When polar orthorhombic (Pca21) Hf0.5Zr0.5O2 with S on 3.12% of the anion sites (stress-free, one quasi-random Hf16Zr16O62S2 cell) is calculated with HSE06 (remark: not checked against measurements), the mean optical permittivity is 4.74.
When Ga-doped polar orthorhombic Hf0.5Zr0.5O2 (Pca2₁) with Ga on 6.25% of cation sites and charge-compensating vacancies on 1.56% of O sites (epitaxial constraint: polar phase (001), biaxial strain -3%, orientation of lowest energy for this phase, 1 SQS, Hf15Zr15Ga2O63) is calculated with LDA (remark: not checked against measurements), the shortest edge of the pseudocubic cell is 4.836 Å, the middle edge of the pseudocubic cell is 5.030 Å and the longest edge of the pseudocubic cell is 5.248 Å.
We ran r²SCAN ΔSCF on a Zn atom (neighbours O at 1.84, 1.93 and 1.95 Å; nearest metal In at 3.05 Å; 2.24 Å from the defect) at an O vacancy (charge +2; the missing O was bonded to 2 In, 1 Ga and 1 Zn; nearest metals Zn at 2.2 Å, In at 2.5 Å, In at 2.6 Å, Ga at 3.0 Å and Ga at 3.3 Å) in low-density non-crystalline InGaZnO4 (mass density 5.53 g/cm³) (remark: not checked against measurements; a learned potential made the glass; includes a lasting rearrangement of the glass; without the cell's charged background, about 0.2 eV higher per unit of positive charge) and found that its core-level Zn 2p binding-energy shift (relative to its element's mean in the defect-free film) is 0.98 eV.
We ran PBEsol on r²SCAN geometries on interstitial Cu diffusion in hexagonal hafnium [P63/mmc, hexagonal] (remark: not checked against measurements; a lower path may be missing; activation energies built on it missed their lab check) and found that its migration barrier (along [001]) is 0.44 eV and its upper bound on the migration barrier (in all three dimensions) is 0.44 eV.
We ran r2SCAN on the Ta-decorated Σ9 (114)[1-10] symmetric tilt grain boundary in bcc Mo (Mo-site substitution, solute areal density 1.19 nm⁻²) and found that its shortest Ta-Mo distance is 2.72 Å, its Bader charge of the Ta solute is 0.85 e and its expansion normal to the boundary, relative to the clean one is 0.01 Å.
When the reaction MoBr4* + SiI3* → MoBr3* + SiBrI3* on Si-terminated tetragonal MoSi2(112) is calculated with RPBE//rev-vdW-DF2 (remark: close to its periodic image, so may depend on the cell's size; the path may rise further; only an estimate, as no saddle converged), the activation barrier from the separately adsorbed reactants is 1.81 eV.
When the reaction N(surface) + 3/2 Cl2(g) → 3 Cl(surface) + 1/2 N2(g) on β-Si3N4(10-10) after exchange of 1.5 N/nm² for Cl at a Cl:N ratio of 3:1, starting from the bare surface (lateral cell area of 1.32 nm²) is calculated with RPBE//r²SCAN+rVV10 (remark: not checked against measurements; a rebuilt layer, which a real surface needn't reach), the mean reaction energy (from zero up to this coverage) is -6.57 eV.
We ran r²SCAN+rVV10 on the reaction Si3H8(g) + H* → SiH3* + Si2H6(g) (exchange with a surface group; the molecule's Si atom gives one of its own H atoms to the leaving group, and takes the surface's) at a surface Ge atom on Ge(001)-(2×1)-H surface (2.56 nm² slab cell) and found that its Si-Ge distance at the transition state (a bond that the reaction forms) is 3.42 Å, its Si-H distance at the transition state (a bond that the reaction forms, shorter of two) is 1.61 Å, its Si-H distance at the transition state (a bond that the reaction forms, longer of two) is 2.18 Å, its Si-Si distance at the transition state (a bond that the reaction breaks) is 2.85 Å, its Si-H distance at the transition state (a bond that the reaction breaks) is 1.68 Å and its Ge-H distance at the transition state (a bond that the reaction breaks) is 1.58 Å.